Formula	Symmetry	System	measured	Functional	Remark	Result
PdNiSi₂	#4	-2.25% [001] uniaxial strain, lateral dimensions fixed	-	TPSS	-	DOS near EF (about ±0.2 eV) 0.298 states/eV per atom
SrZn2Sb2	P-3m1	at 1 GPa	-	LDA	doubtful	DOS near EF (about ±0.2 eV) 0.046 states/eV per atom
fcc nickel	-	+1.6% [001] uniaxial strain, lateral dimensions fixed	unstrained Ni (fcc, Fm-3m): ordered moment = 0.6 μB (for Ni, 0 K, neutron diffraction)	SCAN	-	DOS near EF (about ±0.2 eV) 1.201 states/eV per atom; ⟨vF⟩ 3.585 10⁵ m/s; spin polarisation in the vicinity of the Fermi level -76.44 %; largest local spin magnetic moment μ_spin 0.772 Bohr magnetons; strain energy 1.279 meV/atom; axial stress under uniaxial loading (tensile positive) 4.977 GPa
ZrNbSi2	Pmm2	on the lattice of TiNbSi2	-	r²SCAN+rVV10	-	DOS near EF (about ±0.2 eV) 0.466 states/eV per atom; ⟨vF⟩ 5.931 10⁵ m/s
YHf₂Zr	#187	at 0.5 GPa	-	LAK	-	DOS near EF (about ±0.2 eV) 0.796 states/eV per atom; ⟨vF⟩ 3.130 10⁵ m/s
B2 NiTi	-	-	-	LDA	-	DOS near EF (about ±0.2 eV) 1.318 states/eV per atom; ⟨vF⟩ 3.592 10⁵ m/s
Hf2Ti2C3N	R3m	+0.8% uniaxial strain along [1-100]	-	PBE	-	DOS near EF (about ±0.2 eV) 0.187 states/eV per atom; strain energy 0.954 meV/atom; axial stress under uniaxial loading (tensile positive) 3.468 GPa
PbGe	P63mc	-0.75% biaxial strain in the (11-20) plane	-	LAK	-	DOS near EF (about ±0.2 eV) 0.112 states/eV per atom; strain energy 0.942 meV/atom; ⟨σ∥⟩ (tension positive) -0.585 GPa
α-germanium	-	-	-	LDA	-	DOS near EF (about ±0.2 eV) 0.015 states/eV per atom
TaMoS2Te2	P-6m2	+1.6% uniaxial strain along [0001]	-	rev-vdW-DF2	-	DOS near EF (about ±0.2 eV) 0.708 states/eV per atom; strain energy 0.577 meV/atom; axial stress under uniaxial loading (tensile positive) 0.686 GPa
CoPtPd₂Ni₄	#99	-	-	r2SCAN	-	DOS near EF (about ±0.2 eV) 0.797 states/eV per atom; spin polarisation in the vicinity of the Fermi level -61.74 %; largest local spin magnetic moment μ_spin 2.175 Bohr magnetons
LaBiTi₂O₆	#123	at 12 GPa	-	PBEsol	-	DOS near EF (about ±0.2 eV) 0.549 states/eV per atom